Computed values

Calculations on tetragonal calcium palladium ruthenium germanide (CaPdRuGe$_2$) [I-4m2] with DFT (PBEsol) yield a D(E) averaged from about 0.4 eV below to about 0.4 eV above E$_F$ of 0.408 states/eV per atom.
Calculations on a Cu-for-Ag substitution in orthorhombic potassium silver fluoride (K$_3$Ag$_2$F$_7$) [Ccce] (1 in 4) with DFT (PBEsol) yield a D(E) averaged from about 0.4 eV below to about 0.4 eV above E$_F$ of 0.245 states/eV per atom and a spin polarisation near the Fermi level of -0.81 %.
Calculations on Cd substituting for Pd (site 4 of 4) in Pt2Pd9Cu [P4/mmm] (11.1% Cd) with vdW-DF3-opt2 yield a D(E) averaged from about 0.4 eV below to about 0.4 eV above E$_F$ of 1.268 states/eV per atom.
Calculations on orthorhombic Sr$_2$MgGa$_3$Sn$_4$ intermetallic [C222] with DFT (r2SCAN) yield a D(E) averaged from about 0.4 eV below to about 0.4 eV above E$_F$ of 0.339 states/eV per atom.
With HISS, we obtain for an As-for-Se substitution (site 1 of 5) in monoclinic ordered NbWS$_{1.5}$Se$_{2.5}$ [Pm] (1 in 10) a D(E) averaged from about 0.4 eV below to about 0.4 eV above E$_F$ of 0.283 states/eV per atom.
With WC, we obtain for Y3Si2 [P4/mbm] a D(E) averaged from about 0.4 eV below to about 0.4 eV above E$_F$ of 0.829 states/eV per atom.
Calculations on a Ga-for-Al substitution in hexagonal hafnium tantalum aluminum carbide (Hf$_2$Ta$_2$AlC$_3$) [P6$_3$/mmc] (25% Ga) with MGGAC yield a D(E) averaged from about 0.4 eV below to about 0.4 eV above E$_F$ of 0.250 states/eV per atom.
Calculations on orthorhombic ordered SrSi$_{0.25}$Ge$_{0.75}$ [Pmm2] with HSEsol yield a D(E) averaged from about 0.4 eV below to about 0.4 eV above E$_F$ of 0.304 states/eV per atom.
Calculations on a Mn-for-Fe substitution (site 6 of 6) in tetragonal Fe$_6$Co$_4$PdNi intermetallic [P4mm] (16.7% Mn) with DFT (r2SCAN) yield a D(E) averaged from about 0.4 eV below to about 0.4 eV above E$_F$ of 0.598 states/eV per atom, a spin polarisation near the Fermi level of -52.96 %, a total magnetic moment per cell of 26.38 μB and a largest local magnetic moment (spin contribution) of 3.334 μB.
Calculations on Nb2W6Mo3 [C2/m] with DFT (PBEsol) yield a D(E) averaged from about 0.4 eV below to about 0.4 eV above E$_F$ of 0.496 states/eV per atom.
With hybrid DFT (HSE06), we obtain for a neutral missing Sr atom in tetragonal strontium iridium silicide (SrIrSi) [P4/nmm] (24-atom cell) a D(E) averaged from about 0.4 eV below to about 0.4 eV above E$_F$ of 0.425 states/eV per atom.
With HSEsol, we obtain for a sheet of Ta3WSe8 a D(E) averaged from about 0.4 eV below to about 0.4 eV above E$_F$ of 0.309 states/eV per atom.
With hybrid DFT (HSE06), we obtain for a neutral missing In atom (site 1 of 8) in monoclinic In8 N3 Sb5 [Cm] (48-atom cell) a D(E) averaged from about 0.4 eV below to about 0.4 eV above E$_F$ of 0.219 states/eV per atom.
With DFT (r2SCAN), we obtain for hexagonal Y$_6$PdIn$_2$ intermetallic [P-62m] a D(E) averaged from about 0.4 eV below to about 0.4 eV above E$_F$ of 1.287 states/eV per atom.
Calculations on a neutral N vacancy in Zr4InN [P2/m] (24-atom cell) with DFT (r2SCAN) yield a D(E) averaged from about 0.4 eV below to about 0.4 eV above E$_F$ of 0.764 states/eV per atom.
Calculations on a neutral Li interstitial in TaW2MoSe8 [P-6m2] (36-atom cell) with hybrid DFT (HSE06) yield a D(E) averaged from about 0.4 eV below to about 0.4 eV above E$_F$ of 0.288 states/eV per atom.
Calculations on tetragonal Ni$_4$AuGa$_3$ intermetallic [P4/mmm] with optB88-vdW yield a D(E) averaged from about 0.4 eV below to about 0.4 eV above E$_F$ of 0.489 states/eV per atom.
With DFT (r2SCAN), we obtain for a neutral missing Bi atom in orthorhombic strontium bismuth arsenide (SrBiAs) [Cmcm] (30-atom cell) (remark: doubtful: the cells may differ in a second way, such as a distortion that only some of them made, so their differences needn't come from the stated change) a D(E) averaged from about 0.4 eV below to about 0.4 eV above E$_F$ of 0.363 states/eV per atom.
Calculations on neutral antisite S on the Cu sublattice (3-fold site) in trigonal sodium copper sulfide (NaCu$_4$S$_4$) [P-3m1] (36-atom cell) with DFT (r2SCAN) yield a D(E) averaged from about 0.4 eV below to about 0.4 eV above E$_F$ of 0.227 states/eV per atom.
Calculations on LiReO3 [R3c] with HISS yield a D(E) averaged from about 0.4 eV below to about 0.4 eV above E$_F$ of 0.337 states/eV per atom.
Calculations on 1T-HfTe2 [P-3m1] with hybrid DFT (HSE06) (remark: doubtful) yield a D(E) averaged from about 0.4 eV below to about 0.4 eV above E$_F$ of 0.128 states/eV per atom.
With DFT (PBEsol), we obtain for Cs substituting for Ra in RaAs3 [C2/m] (1 in 8) a D(E) averaged from about 0.4 eV below to about 0.4 eV above E$_F$ of 0.138 states/eV per atom.
With BEEF-vdW, we obtain for monoclinic ordered Ba$_{0.75}$Sr$_{0.25}$Ir [Pm] a D(E) averaged from about 0.4 eV below to about 0.4 eV above E$_F$ of 0.621 states/eV per atom and a ΔH$_{mix}$ relative to BaIr (Pnma) and SrIr (Pnma) of 3.699 meV/atom.
With r2SCAN-L, we obtain for a neutral N vacancy (site 2 of 4) in W3Mo5N4 [Pmm2] (24-atom cell) a D(E) averaged from about 0.4 eV below to about 0.4 eV above E$_F$ of 0.580 states/eV per atom.
Calculations on a Cd-for-Y substitution in tetragonal yttrium bismuth oxide (Y$_2$BiO$_2$) [I4/mmm] (25% Cd) with DFT (PBEsol) yield a D(E) averaged from about 0.4 eV below to about 0.4 eV above E$_F$ of 0.232 states/eV per atom.
Calculations on Mg2Pt3Ga2 [R-3m] with DFT (r2SCAN) yield a D(E) averaged from about 0.4 eV below to about 0.4 eV above E$_F$ of 0.218 states/eV per atom.
Calculations on Na substituting for Fe in Fe3Ge [Pm-3m] (1 in 24) with hybrid DFT (HSE06) yield a D(E) averaged from about 0.4 eV below to about 0.4 eV above E$_F$ of 0.299 states/eV per atom, a spin polarisation near the Fermi level of -29.11 %, a total magnetic moment per cell of 66.92 μB and a largest local magnetic moment (spin contribution) of 3.152 μB.
With r2SCAN+rVV10, we obtain for a Cu-for-Ni substitution in tetragonal VNi$_2$Al intermetallic [P4/mmm] (1 in 16) a D(E) averaged from about 0.4 eV below to about 0.4 eV above E$_F$ of 0.855 states/eV per atom.
Calculations on orthorhombic strontium silver gallium germanide (Sr$_2$AgGa$_3$Ge$_4$) [C222] with DFT (r2SCAN) yield a D(E) averaged from about 0.4 eV below to about 0.4 eV above E$_F$ of 0.283 states/eV per atom.
Calculations on a neutral missing K atom in cubic potassium titanium ruthenium oxide (K$_2$TiRuO$_6$) [Fm-3m] (40-atom cell) with DFT (r2SCAN) yield a D(E) averaged from about 0.4 eV below to about 0.4 eV above E$_F$ of 0.418 states/eV per atom.
With SCAN, we obtain for hexagonal C1 Hf2 Sb1 [P6$_3$/mmc] a D(E) averaged from about 0.4 eV below to about 0.4 eV above E$_F$ of 0.410 states/eV per atom.
With r2SCAN+SOC, we obtain for hexagonal Au$_2$ZnGa$_2$ intermetallic [P6$_3$/mmc] a D(E) averaged from about 0.4 eV below to about 0.4 eV above E$_F$ of 0.339 states/eV per atom.